First-principles data

## O-deficient, Ca-doped monoclinic HfO2 (P21/c), 6.25% of cation sites holding Ca and 3.12% of O sites empty for charge neutrality, stress-free, one quasi-random Hf30Ca2O62 cell
LDA results
remark: not checked against measurements
⟨ε∞⟩: 4.84

## tetragonal (P42/nmc) Hf0.5Zr0.5O2 with Mg on 3.12% of the cation sites and compensating vacancies on 1.56% of the O sites, clamped to the polar phase's (111) plane at 0% biaxial strain, in its own lowest orientation, one quasi-random Zr16Hf15MgO63 cell
LDA results
remark: not checked against measurements
⟨ε∞⟩: 5.33

## Gd/Ta co-doped tetragonal Hf0.5Zr0.5O2 (P42/nmc) with 12.5% Gd and 12.5% Ta on the cation sites, stress-free, one quasi-random Hf12Zr12Gd4Ta4O64 cell
r2SCAN+rVV10 results
remark: not checked against measurements; the tetragonal cell is distorted, and is tetragonal only on average
⟨ε∞⟩: 4.91

## tetragonal P42/nmc HfO2, stress-free
r2SCAN+rVV10 results
remark: not checked against measurements
⟨ε∞⟩: 4.77

## Hf0.5Zr0.5O2, tetragonal, S.G. P42/nmc, 6.25% of cation sites occupied by Ge, clamped to the polar phase's (001) plane at +2% biaxial strain, in its own lowest orientation, one quasi-random Hf15Zr15Ge2O64 cell
LDA results
remark: not checked against measurements; the tetragonal cell is distorted, and is tetragonal only on average
⟨ε∞⟩: 5.15

## Lu/Ta co-doped tetragonal HfO2 (P42/nmc) with 12.5% Lu and 12.5% Ta on the cation sites, stress-free, one quasi-random Hf24Lu4Ta4O64 cell
r²SCAN results
remark: not checked against measurements; the tetragonal cell is distorted, and is tetragonal only on average
⟨ε∞⟩: 4.74

## polar o-ZrO2 with 6.25% of the cations replaced by Pb and 3.12% of the O sites left vacant as compensation, stress-free, one quasi-random Zr30Pb2O62 cell
r2SCAN+rVV10 results
remark: not checked against measurements
⟨ε∞⟩: 5.17

## dual cation-doped m-HfO2 (P21/c) with La on 3.12% and Gd on 3.12% of cation sites and charge-compensating vacancies on 1.56% of O sites, stress-free, one quasi-random Hf30LaGdO63 cell
LDA results
remark: not checked against measurements
⟨ε∞⟩: 4.96

## tetragonal HfO2 in P42/nmc with Sc at 6.25% of the cation sites, compensating O vacancies at 1.56% and non-compensating O vacancies at 3.12% of the O sites, stress-free, one quasi-random Hf30Sc2O61 cell
HSE06 results
remark: not checked against measurements; the tetragonal cell is distorted, and is tetragonal only on average
⟨ε∞⟩: 4.66

## polar orthorhombic (Pca21) HfO2 with La on 18.8% of the cation sites and compensating vacancies on 4.69% of the O sites, stress-free, one quasi-random Hf26La6O61 cell
LDA results
remark: not checked against measurements; the polar phase is strongly distorted
⟨ε∞⟩: 5.04

## Hf0.5Zr0.5O2 with the monoclinic P21/c structure and dual cation substitution by Gd (3.12%) and Ta (3.12%), stress-free, one quasi-random Hf15Zr15GdTaO64 cell
PBEsol results
remark: not checked against measurements
⟨ε∞⟩: 5.15

## polar orthorhombic (Pca21) HfO2 with Be on 3.12% of the cation sites and compensating vacancies on 1.56% of the O sites, stress-free, one quasi-random Hf31BeO63 cell
LDA results
remark: not checked against measurements
⟨ε∞⟩: 5.07